AsS2 in #5, two-dimensional (2D) nanosheet, 3 layers thick; HISS; CBM depth below vacuum 3.28 eV
BiScTe3 (bismuth scandium telluride) in #160, two-dimensional (2D) nanosheet, 2 layers thick; mTASK (remark: doubtful); CBM depth below vacuum 5.01 eV
ordered W0.5Mo0.5S0.5Se1.5 in #6, two-dimensional (2D) nanosheet, 2 layers thick; r²SCAN+D3(BJ) (remark: doubtful); CBM depth below vacuum 4.39 eV
Sn2Pb3Se4Te (11-20) surface in #160, film thickness 8.6 Å; r²SCAN+rVV10; CBM depth below vacuum 3.60 eV
BaPdO3 (barium palladium oxide) in #186, (11-20) facet, film thickness 11.3 Å; vdW-DF-cx; CBM depth below vacuum 3.21 eV
LiSnBr3 (lithium tin bromide) in #11, (010) facet, film thickness 4.3 Å; HISS; CBM depth below vacuum 2.65 eV
TiGeTe4, two-dimensional (2D) nanosheet; r²SCAN+D3(BJ); CBM depth below vacuum 4.14 eV
NbS2F2 in #2, two-dimensional (2D) nanosheet, 2 layers thick; rVV10; CBM depth below vacuum 4.03 eV
PdRb2F3Br (110) surface in #38, film thickness 3.6 Å; DFT-r2SCAN (remark: doubtful: the cells may differ in a second way, such as a distortion that only some of them made, so their differences needn't come from the stated change); CBM depth below vacuum 2.90 eV
Cs2UO4 (cesium uranium oxide) in #139, (100) facet, film thickness 4.4 Å; DFT-r2SCAN; CBM depth below vacuum 1.68 eV
ordered In0.2Al0.8P0.4As0.6 (010) surface in #8, film thickness 6.0 Å; DFT-HSE06; CBM depth below vacuum 4.79 eV
ordered In0.5Ga0.5P0.5As0.5 (010) surface in #25, film thickness 10.2 Å; optPBE-vdW; CBM depth below vacuum 4.27 eV
BeCdHgTe3 in Cm, (010) surface, 8.7 Å film; DFT-PBEsol; CBM depth below vacuum 3.75 eV
UBi2O6 in P-3m1, (10-10) surface, 10.0 Å film; DFT-PBEsol; CBM depth below vacuum 4.53 eV
Tl2O in R-3m, sheet, 2 layers; rev-vdW-DF2; CBM depth below vacuum 4.00 eV
Bi4Sb2S2Te7, two-dimensional (2D) nanosheet; DFT-PBEsol (remark: doubtful); CBM depth below vacuum 4.63 eV
CaBi2O4 (calcium bismuth oxide) in #43, (010) facet, film thickness 8.9 Å; BEEF-vdW; CBM depth below vacuum 2.74 eV
ordered Ge0.25Si0.75 (110) surface in #122, 3.9-Å-thick slab passivated with hydrogen; HSEsol+SOC; CBM depth below vacuum 2.66 eV
ScAlN2 in P4/nmm, (101) surface, 11.5 Å film; DFT-r2SCAN; CBM depth below vacuum 2.66 eV
KClF2 in R-3m, (11-20) surface, 10.8 Å film; DFT-HSE06; CBM depth below vacuum 2.22 eV
ordered Hf0.5Ti0.5SSe in #12, two-dimensional (2D) nanosheet, 2 layers thick; rVV10; CBM depth below vacuum 5.62 eV
ZnHfN2 (zinc hafnium nitride) in #156, (11-20) facet, film thickness 8.1 Å; vdW-DF2; CBM depth below vacuum 2.27 eV
orthorhombic CaGeO3 perovskite (001) surface, film thickness 5.3 Å; vdW-DF; CBM depth below vacuum 2.47 eV
ordered InP0.2As0.4Sb0.4 (100) surface in #119, film thickness 8.8 Å; DFT-r2SCAN; CBM depth below vacuum 3.93 eV